{"compound": "S2Sn", "system": "two-dimensional (2D) nanosheet, +4% uniaxial strain along the shortest lattice vector, other dimensions fixed", "method": "r2SCAN+D3(BJ)", "lowest optical phonon at the zone centre (negative if imaginary) [cm⁻¹]": 184.4}
{"compound": "CdHg2Te3", "space_group": "C2", "system": "+3% uniaxial strain along [100], other dimensions held", "method": "GGA-PBE", "lowest optical phonon at the zone centre (negative if imaginary) [cm⁻¹]": 17.85}
{"compound": "Cd2ZnTe3", "space_group": "I-4m2", "method": "LDA", "lowest optical phonon at the zone centre (negative if imaginary) [cm⁻¹]": 29.44}
{"compound": "monoclinic CoGe4NiPd2", "space_group": "Pm", "method": "MACE-MPA-0 (machine-learned potential)", "lowest optical phonon at the zone centre (negative if imaginary) [cm⁻¹]": 89.70}